Computed values

Within transition-state theory on rev-vdW-DF2//r²SCAN+rVV10, the reaction [C4H7O2]* + MoO2Cl2 → Cl* + [C4H7O2]MoO2Cl* at a full inhibitor layer of butanoic acid (bound by nPrCOOH + OH* → C4H7O2* + H2O; 4.5 per nm²) on OH-terminated amorphous Al2O3 (7.2 OH nm⁻²) (in-plane cell area 1.11 nm², pressure of the gas 10 Pa) (remark: not checked against measurements; an unconfirmed saddle; one patch of a glass that a learned potential made; the slab has a lower form; with estimated vibrations) is found to have a log10 of the surface reaction rate constant relative to the adsorbed state, k in s⁻¹, T = 400 °C of 1.9.

Within transition-state theory on HSE06-D3(BJ)//r²SCAN+rVV10, the reaction [CH3O3S]* + HfCp(NMe2)3 → NMe2* + [CH3O3S]Hf(C5H5)(NMe2)2 (HfCp(NMe2)3 = (cyclopentadienyl)tris(dimethylamido)hafnium) at a full inhibitor layer of methanesulfonic acid (bound by MeSO3H + NH2* → CH3SO3* + NH3; 3.4 per nm²), less one molecule per cell, on a-Si3N4 with 4.3 NH2/nm² and 4.3 NH/nm² (in-plane cell area 1.16 nm², pressure of the gas 10 Pa) (remark: not checked against measurements; a higher saddle may lie on the way; an unconfirmed saddle; its edge-sharing tetrahedra may be unusually reactive; one patch of a glass that a learned potential made; the slab has a lower form; with estimated vibrations) is found to have a log10 of the surface reaction rate constant relative to the adsorbed state, k in s⁻¹, T = 250 °C of -21.1.

The reaction WF6 → WF6* (between the inhibitors) at a full inhibitor layer of acetylacetone (enol) (bound by Hacac → C5H7O2* + ½ H2; 3.4 per nm²), less one molecule per cell, on bare TiN(100) surface (in-plane cell area 1.78 nm², pressure of the gas 10 Pa) was studied in transition-state theory on rev-vdW-DF2//r²SCAN+rVV10 (remark: not checked against measurements; from a constrained structure, not a true saddle; its electronic state is in doubt; the adsorbed precursor is ionized, so this holds only at about one per cell; the top may be a constrained point on the way into the layer; with estimated vibrations), where its log10 of the surface reaction rate constant relative to the adsorbed state, k in s⁻¹, T = 400 °C equals 8.3.

The reaction [C5H7O2]* + HfI4 → I* + [C5H7O2]HfI3* at a full inhibitor layer of acetylacetone (enol) (bound by Hacac + OH* → C5H7O2* + H2O; 3.3 per nm²), less one molecule per cell, on OH-terminated amorphous HfO2 (6.7 OH nm⁻²) (in-plane cell area 1.19 nm², pressure of the gas 10 Pa) was studied in transition-state theory on optB88-vdW//r²SCAN+rVV10 (remark: not checked against measurements; from a constrained structure, not a true saddle; one patch of a glass that a learned potential made; the constraint may raise the top; with estimated vibrations), where its log10 of the surface reaction rate constant relative to the adsorbed state, k in s⁻¹, T = 250 °C equals -5.2.

The reaction Ru(dmbd)(CO)3 → Ru(dmbd)(CO)2* + CO* (Ru(dmbd)(CO)3 = tricarbonyl(2,3-dimethylbutadiene)ruthenium) on Mo (110), bare (in-plane cell area 1.12 nm², pressure of the gas 10 Pa) was studied in transition-state theory on rev-vdW-DF2//r²SCAN+rVV10 (remark: this method missed its lab check on sticking probabilities; a lower path may exist), where its log10 of the surface reaction rate constant relative to the adsorbed state, k in s⁻¹, T = 250 °C equals 8.8.

The reaction Mo(NtBu)2(NMe2)* + H2 → MoH(NtBu)(NHtBu)(NMe2)* on amorphous SiO2 with 4.1 OH per nm², carrying the product of O-H* + Mo(NtBu)2(NMe2)2 → O-Mo(NtBu)2(NMe2)* + HNMe2 (1.45 nm² cell, gas at 10 Pa) was studied in transition-state theory on optB88-vdW//r²SCAN+rVV10 (remark: not checked against measurements; one patch of a glass that a learned potential made; the slab has a lower form; with estimated vibrations), where its log10 of the surface reaction rate constant relative to the adsorbed state, k in s⁻¹, T = 250 °C equals -4.3.

Within transition-state theory on HSE06-D3(BJ)//r²SCAN+rVV10, the reaction Mo(cht)(CO)3 → C10H7MoO3* + H* (by C-H scission; Mo(cht)(CO)3 = tricarbonyl(cycloheptatriene)molybdenum) on Cu2O(100) with 5.6 bridging OH/nm² (model of native copper oxide) (in-plane cell area 1.43 nm², pressure of the gas 10 Pa) (remark: r2SCAN+rVV10 missed its lab check on sticking probabilities; with estimated vibrations) is found to have a log10 of the surface reaction rate constant relative to the adsorbed state, k in s⁻¹, T = 250 °C of -3.3.

Within transition-state theory on rev-vdW-DF2//r²SCAN+rVV10, the reaction HfCp(OMe)3 → Hf(OMe)3* + C5H5* (HfCp(OMe)3 = (cyclopentadienyl)trimethoxohafnium) on bare Co(0001) (0.84 nm² cell, gas at 10 Pa) (remark: this method missed its lab check on sticking probabilities; crowded by its periodic images; the saddle covers only part of the step; the saddle may be that of another motion; with estimated vibrations) is found to have a log10 of the surface reaction rate constant relative to the adsorbed state, k in s⁻¹, T = 250 °C of 7.2.